Calculated properties

Compound  Symmetry  Functional  Result
ZrSSe  P3m1  PBEsol on HSE06 bands with spin–orbit coupling  one-third of the trace of the electron mobility tensor at 300 K 30.67 cm² V⁻¹ s⁻¹; μ_e in the basal plane at 300 K 38.17 cm² V⁻¹ s⁻¹; 300 K electron mobility along the crystallographic c-axis 15.67 cm² V⁻¹ s⁻¹; hole mobility μ_h at 300 K (averaged over directions) 69.73 cm² V⁻¹ s⁻¹; hole mobility in the ab plane at 300 K 89.89 cm² V⁻¹ s⁻¹; 300 K hole mobility along the crystallographic c axis 29.41 cm² V⁻¹ s⁻¹
SnCoSi  P2_1/m  PBEsol  lowest q = 0 optical phonon frequency ν_opt (minus sign if imaginary) 96.57 cm⁻¹; electron-phonon coupling constant λ 0.352; 300 K electron mean free path 7.095 nm